First-principles data

H<sub>5</sub>NCl<sub>2</sub> (space group Imm2, no. 44) was studied in rev-vdW-DF2 (remark: without LO-TO splitting), where its highest-frequency Γ mode without LO–TO splitting equals 3156 cm⁻¹. lithium niobite (space group P6<sub>3</sub>/mmc, no. 194) (-3.6% [11-20] uniaxial strain) was studied in LDA, where its computed bandgap energy equals 1.4 eV.